First-principles data

substrate-free HfO$_2$ film 6 cation layers thick, cut parallel to the (001) plane of the antipolar Pbca crystal, 10.0 × 5.2 × 5.0 Å cell setting, -3% equibiaxial strain, adsorbate-free | one-shot HSE06 on r²SCAN+rVV10 orbitals and geometries (remark: this method missed its lab check; the k-mesh can miss a band edge) | ionisation energy (from the bulk band edge, mean of both faces) 8.11 eV
dissociative ionization of gas-phase P(O)H by electron impact to give PO⁺ + H + 2e⁻ | CCSD(T)//ωB97X-D3(BJ) (remark: not checked against measurements) | thermochemical threshold energy at 0 K 11.15 eV
InGaZnO$_4$ (amorphous, low density, 4.75 g/cm³), In atom (bonded to 5 O; 3.89 Å from the defect) at an O vacancy (charge 0; the missing O was bonded to 2 In and 1 Ga; nearest metals In at 1.7 Å, Ga at 1.7 Å, In at 1.8 Å, Zn at 3.4 Å and In at 3.8 Å) | LAK on r²SCAN geometries (remark: such values missed their lab check, which had only other elements; a learned potential made the glass) | quadrupole coupling C_Q of ¹¹⁵In -138 MHz
amorphous Al2O3 with 7.2 OH per nm², reaction MoCl5 → MoCl4* + Cl* at a full inhibitor layer of phenol (bound by phenol + OH* → C6H5O* + H2O; 3.6 per nm²), less one molecule per cell,, 1.11 nm² cell, gas at 10 Pa | transition-state theory on rev-vdW-DF2//r²SCAN+rVV10 (remark: not checked against measurements; from a constrained structure, not a true saddle; one patch of a glass that a learned potential made; the product can fall back, so it assumes a further step that takes 1 s; the slab has a lower form; with estimated vibrations) | log10 of the net rate per site in s⁻¹, ignoring competing reactions (250 °C) -12.9 | log10 of the net rate per site in s⁻¹, ignoring competing reactions (400 °C) -13.1 | log10 of the net rate per site in s⁻¹, ignoring competing reactions (550 °C) -13.2
gaseous Ga2(C8H15N2)2(Et)4 in the saturated vapor over solid Ga2(C8H15N2)2(Et)4 (C8H15N2 has SMILES CCC(C)N=C1CCC[N-]1), molecular crystal, space group P21/c, Z = 2 in the primitive cell, hypothetical structure based on the Al analogue | r²SCAN-D4//rev-vdW-DF2 (remark: the same calculation in rev-vdW-DF2 missed its lab check on differences between like compounds; melting and decomposition are ignored; this method overstates metal-organics' vapor pressures, on average over tenfold) | mole fraction (at the temperature where the vapor pressure is 1 Torr) 8.4e-05
an isolated pair of neutral V and In atoms, lowest electronic state found | scalar-relativistic r²SCAN | highest occupied orbital energy (0.6 Å apart) -3.88 eV | highest occupied orbital energy (0.7 Å apart) -3.76 eV | highest occupied orbital energy (0.8 Å apart) -3.03 eV | highest occupied orbital energy (0.9 Å apart) -2.94 eV | highest occupied orbital energy (1 Å apart) -3.02 eV | highest occupied orbital energy (1.1 Å apart) -4.25 eV
bare Mo(110), one impact of a neutral 25 eV F atom, incident along the normal, aimed at a point 0.1 Å from the highest Mo atom, on a line that passes 0.10 Å from Mo at the top and 1.47 Å from Mo 2.1 Å below the top, slab at 0 K, at the moment of the greatest force on the projectile | r²SCAN molecular dynamics (remark: one trajectory, not a mean) | force on the projectile 122.3 eV/Å | distance from the projectile to the nearest Mo atom 1.16 Å | depth of the projectile (below the host's highest atom, negative above it) -1.14 Å | kinetic energy of the projectile 1.92 eV
Ga$_2$O$_3$ in C2/m, β-Ga2O3 structure, b < c < a, β = 104°, uniaxial tensile stress along [001] | r2SCAN meta-GGA | distance between the Ga-O neighbours that the load stretches most (at 7.8% tensile strain) 2.013 Å | distance between the Ga-O neighbours that the load stretches most (at 8.1% tensile strain) 2.022 Å | distance between the Ga-O neighbours that the load stretches most (at 8.4% tensile strain) 2.035 Å | distance between the Ga-O neighbours that the load stretches most (at 8.8% tensile strain) 2.048 Å | distance between the Ga-O neighbours that the load stretches most (at 10% tensile strain) 2.100 Å